compound & space group & system & theory & remark & result \\
\hline
β-silicon nitride & - & N-site vacancy paired with Si on the N site, on the N site with 3 Si neighbours at a mean 1.73 Å and the N site with 3 Si neighbours at a mean 1.74 Å, net spin 0 μB at charge +2 and 1 μB at charge +1, in a metastable form at charge +2 & DD-r²SCAN & - & transition level above valence band (+2/+1) 1.96 eV; transition level below conduction band (+2/+1) 4.99 eV \\
elementary step SiHOC(CF$_{3}$)(CHC(CF$_{3}$)(O))* → SiH* + hfac* over Ir(111) & - & hfac: hexafluoroacetylacetonate & RPBE//rev-vdW-DF2 & - & activation barrier from the adsorbed reactant 0.35 eV \\
amorphous multicomponent oxide with In, Ga and Zn cations in a mole ratio of 1:1:4 & - & O atom (bonded to 1 Ga and 2 Zn at 1.79 to 1.96 Å), defect-free, quenched sample 3 & r²SCAN with semicore states & such values missed their lab check; a learned potential made the glass & quadrupole coupling C_Q of ¹⁷O 4.31 MHz \\
bare Rh(111) & - & reaction NMe2* → MeN=CH2* + H* (ligand's decomposition on a metal; following HNMe2 → NMe2* + H), 0.99 nm² cell & rev-vdW-DF2//r²SCAN+rVV10 & its electronic state is in doubt; r2SCAN+rVV10's magnetism here may be an artefact & activation barrier 0.46 eV; reverse barrier 0.72 eV \\
cyclo[CCCCCH(O)CH] adsorbed on Mo(110) & - & - & rev-vdW-DF2 & - & shortest bond from adsorbate O to surface Mo 2.17 Å; shortest bond from adsorbate C to surface Mo 2.13 Å; O-C bond length within the adsorbate 1.47 Å; longest C-H bond length within the adsorbate 1.11 Å; longest C-C bond length within the adsorbate 1.54 Å \\
amorphous multicomponent oxide with In, Ga and Zn cations in a mole ratio of 1:3:6 & - & O atom (bonded to 2 Ga and 1 Zn; 3.81 Å from the defect) at an O vacancy holding one H (charge -1; as H on metal; the missing O was bonded to 2 Ga and 2 Zn; nearest metals Ga at 1.3 Å, Zn at 1.8 Å, Zn at 2.0 Å, Zn at 3.1 Å and Ga at 3.6 Å) & LAK on r²SCAN geometries & such values missed their lab check; a learned potential made the glass; metals trap two of the electrons, and in HSE06 such forms are almost never as stable as charge +1; includes a lasting rearrangement of the glass & quadrupole coupling C_Q of ¹⁷O 4.07 MHz \\
reaction TeHBr(g) → TeH(g) + Br(g) & - & - & r²SCAN-D4//ωB97X-D3(BJ) & not checked against measurements & bond dissociation energy at 0 K 2.07 eV \\
bare W(110) slab & - & reaction Hf(MeCp)2Me(OMe) → Hf(MeCp)2(OMe)* + Me* (Hf(MeCp)2Me(OMe) = methoxo(methyl)bis(methylcyclopentadienyl)hafnium) at a full inhibitor layer of 3-hexyne (bound by hexyne → C6H9* + ½ H2; 3.4 per nm²), less one molecule per cell,, 1.48 nm² cell, gas at 10 Pa & transition-state theory on r²SCAN+rVV10 & not checked against measurements; from a constrained structure, not a true saddle; with estimated vibrations & log10 of the prefactor of the reaction from the adsorbed state in s⁻¹ (250 °C) 9.7; log10 of the rate constant of the reaction from the adsorbed state in s⁻¹ (250 °C) -9.8 \\
O at the Σ27 (115)[1-10] symmetric tilt grain boundary in fcc Cu & - & interstitial, 1.0 solute atoms per nm² & r²SCAN & may depend on the cell's size & shortest O-Cu distance 1.95 Å; Bader charge of the O solute -1.13 e; expansion normal to the boundary, relative to the clean one 0.08 Å \\
gaseous Sn(C6H12NS2)2(C4H9)2 (C6H12NS2 has SMILES CCCCN(C)C(=S)[S-], C4H9 has SMILES [CH2-]CCC) & - & from the crystal with space group C2/c, 2 formula units per primitive cell & rev-vdW-DF2 & - & dipole moment 2.70 D; lowest harmonic wavenumber 16 cm-1; mean Sn-S bond length 2.577 Å; mean Sn-C bond length 2.183 Å \\
gas-phase dissociative electron attachment e⁻ + iPr-amd → CH3CHNC(CH3)NCH(CH3)2 + CH3⁻ & - & parent molecule: the neutral radical of the N,N'-diisopropylacetamidinato ligand & r²SCAN-D4//ωB97X-D3(BJ) & not checked against measurements & thermochemical threshold energy at 0 K 1.20 eV \\
rhombohedral aluminum fluoride & - & Co interstitial & r²SCAN & - & Bader charge of the Co atom (defect charge +2) 1.55 e; Bader charge of the Co atom (defect charge +1) 0.86 e; Bader charge of the Co atom (defect charge -1) -0.43 e; Bader charge of the Co atom (defect charge -2) -1.03 e \\
(110) surface of tantalum carrying 3.3 F per nm² on the terrace & - & etch step *TaOF2 + *F → TaOF3(g) (the Ta is an adatom, and takes F from the terrace), 1.23 nm² cell & r²SCAN+rVV10 & - & zero-point correction to the activation barrier -0.02 eV; zero-point correction to the reaction energy (to the separated products) -0.01 eV \\
the gas-phase dissociative ionization e⁻ + GeMe2Cl → GeMe2⁺ + Cl + 2 e⁻ & - & - & CCSD(T)//ωB97X-D3(BJ) & not checked against measurements & thermochemical threshold energy at 0 K 11.05 eV \\
H$_{2}$O on MnP-type RhSi(011), Si-terminated, in the b < a < c axis setting & - & - & detailed balance with unit sticking on optB88-vdW//rev-vdW-DF2 & the same calculation in rev-vdW-DF2 missed its lab check on binding energies & log10 of the desorption rate constant in s⁻¹ (200 °C) 9.3; log10 of the desorption rate constant in s⁻¹ (300 °C) 10.3; log10 of the desorption rate constant in s⁻¹ (400 °C) 11.0 \\
the aqueous cleavage of the Si-O bond of Si(OH)2F-OSiH3 (a cluster model of SiO2) by OH⁻ & - & no further explicit waters, etchant at 1 mol/L, associative path & PBE0-D3(BJ)/SMD//B3LYP-D4 & this method missed its lab check; the change with temperature is unreliable; with so few waters the separated reactants lie too high, so the etchant seems too reactive & log10 of the Eyring rate per bond in s⁻¹ (80 °C, 1 mol/L of etchant) 4.1 \\
am-Ga$_{2}$O$_{3}$ & - & Ga atom (with a share of the trapped electrons; neighbours O at 1.88, 1.96 and 1.99 Å; nearest metal Ga at 2.41 Å; 1.9 Å from the defect) at an O vacancy holding one H (charge -1; as H on metal; the missing O was bonded to 3 Ga; nearest metals Ga at 1.7 Å, Ga at 1.9 Å, Ga at 2.3 Å, Ga at 3.4 Å and Ga at 3.6 Å) & r²SCAN & not checked against measurements; a learned potential made the glass; metals trap two of the electrons, and in HSE06 such forms are almost never as stable as charge +1; without the cell's charged background, about 0.2 eV higher per unit of positive charge; with the core hole its sign may differ & initial-state Ga 1s binding-energy shift (relative to its element's mean in the defect-free film) -0.11 eV; initial-state Ga 1s binding-energy shift (relative to the same atom without the defect) -0.46 eV \\
the gas-phase reaction Ru(guan)3 → Ru(guan)2 + guan & - & guan: N,N'-diisopropyl-2-dimethylamidoguanidinato & ωB97M(2)//PBE0-D3(BJ) & not checked against measurements & bond dissociation enthalpy at 298 K 285.2 kJ/mol \\
CH$_{3}$C(CH$_{2}$)CH$_{3}$ on tetragonal WSi$_{2}$(112) with Si termination & - & - & r²SCAN+rVV10//rev-vdW-DF2 & the same calculation in rev-vdW-DF2 missed its lab check & adsorption energy (negative if bound) -1.43 eV; formation energy (against CH4(g) and H2(g)) 2.28 eV \\
Sc-doped wurtzite GaN with Sc on 25% of cation sites, filling adjacent (0001) planes one after another & - & stress-free, Ga36Sc12N48 cell & HSE06 on r²SCAN+rVV10 geometries & this method missed its lab check & calculated band gap (counting any defect levels) 3.4 eV \\
surface reaction Ta(NH)F$_{4}$(a) → Ta(NH)F$_{3}$(a) + F(a) on the N termination of ε-TaN(10$\bar{1}$1) & - & - & harmonic transition-state theory on rev-vdW-DF2 & this method missed its lab check on barriers; the barrier may be too low, as DFT didn't follow the whole path & log10 of the forward rate constant in s⁻¹ (200 °C) 11.3; log10 of the forward rate constant in s⁻¹ (300 °C) 11.6; log10 of the forward rate constant in s⁻¹ (400 °C) 11.8; log10 of the backward rate constant in s⁻¹ (300 °C, per site at unit coverages) 0.6 \\
substitutional Pt at the Nb site 4.1 Å below the Si-terminated NbSi$_{2}$(10$\bar{1}$2) surface & - & - & r²SCAN+rVV10 on rescaled rev-vdW-DF2 geometries & the same calculation in rev-vdW-DF2 missed its lab check on pure metals & substitution energy (Pt taken from solid Pt, Nb returned to solid Nb) 1.65 eV \\
clean TiN(100) surface & - & C atom (bonded to 3 C, and to Ti of the surface) of intact adsorbed benzaldehyde, coverage 0.86 per nm² & RPBE ΔSCF on r²SCAN+rVV10 geometries & its lab check passed, but had no case like this & core-level C 1s binding energy (from the Fermi level, calibrated to one measured line) 284.99 eV \\
AlEt3 adsorbed on a free monolayer of WSe2 & - & coverage 0.66 per nm², intact & r²SCAN+rVV10 & - & shortest bond from adsorbate Al to surface Se 3.10 Å \\
amorphous WO3 with 4.1 OH per nm² (a model of tungsten's native oxide) & - & reaction [C2H3O2]* + Ru(tmm)(CO)3 → [C2H3O2]Ru(tmm)(CO)2* + CO (Ru(tmm)(CO)3 = tricarbonyl(trimethylenemethane)ruthenium) at a full inhibitor layer of acetic acid (bound by AcOH + OH* → C2H3O2* + H2O; 3.4 per nm²), less one molecule per cell,, 1.46 nm² cell & r²SCAN+rVV10 & not checked against measurements; one patch of a glass that a learned potential made & reaction energy (from the separated reactants to the adsorbed products) 0.72 eV; reaction energy (from the separated reactants to the separated products) 1.00 eV \\
Sn$_{4}$Pt & #68 & r2SCAN structure, axes c < a < b & PBEsol + Boltzmann transport with a constant mean free path & not checked against measurements & transverse orbital magnetoresistance Δρ/ρ (averaged over three axes, with field times mean free path at 100 T nm) 5.7 %; transverse orbital magnetoresistance Δρ/ρ (averaged over three axes, with field times mean free path at 1000 T nm) 140 %; longitudinal orbital magnetoresistance Δρ/ρ (averaged over three axes, with field times mean free path at 100 T nm) 1.9 %; longitudinal orbital magnetoresistance Δρ/ρ (averaged over three axes, with field times mean free path at 1000 T nm) 23 % \\
gaseous SiHEt & - & name: ethylhydridosilicon & ωB97M-V//ωB97X-D3(BJ) & - & ground-state spin multiplicity 1 \\
amorphous Ga-Zn-O with Ga:Zn = 1:2 & - & O atom (bonded to 1 Ga and 3 Zn at 1.87 to 2.47 Å), defect-free, quenched sample 2 & r²SCAN & such values missed their lab check; a learned potential made the glass & quadrupole coupling C_Q of ¹⁷O -3.54 MHz; field-gradient asymmetry η 0.74 \\
yttrium-doped wurtzite AlN (33.3% of cation sites) & - & (0001) film at -3% biaxial strain, one quasi-random Al32Y16N48 cell & r²SCAN & the same calculation in HSE06 missed its lab check & calculated band gap (counting any defect levels) 3.3 eV \\
oxygen vacancy in 4:1:1 amorphous In-Ga-Zn oxide (In:Ga:Zn cation ratio) & - & 174-atom sample no. 5, Fermi level at the conduction band minimum, against ½O2 & DD-PBE0 & a learned potential made the glass; not checked against measurements; corrected for the glass's own relaxation & formation energy at the most stable site (charge +2) 2.28 eV \\
normal As–As bond in the vicinity of the In$_{0.5}$Ga$_{0.5}$As(001)/Al$_{2}$O$_{3}$ interface (In$_{0.5}$Ga$_{0.5}$As with As termination) & - & 1.2 Å into the In0.5Ga0.5As from interface 1, the upper As-terminated (001) face of In0.5Ga0.5As against Al2O3, total charge 0, reaction: among the atoms of As-As + HF, a step that breaks As-As, Al-O and F-H and forms As-As, As-H, Al-F and Al-F & HISS & one path at one site in one model; an end point may not be fully relaxed; not checked against measurements & energy of the initial state relative to the neutral site alone and HF in the gas -0.08 eV; energy of the final state relative to the neutral site alone and HF in the gas -1.85 eV \\
dysprosium-doped wurtzite AlN (16.7% of cation sites) & - & stress-free, one quasi-random Al40Dy8N48 cell, uniform polarization reversal through the layered hexagonal structure & DFT-LDA & not checked against measurements & switching barrier 204.7 meV per formula unit; energy of the reversed state relative to the start, with the dopants left in place 5.2 meV per formula unit; spontaneous polarization (half the charge switched along c) 121.7 μC/cm² \\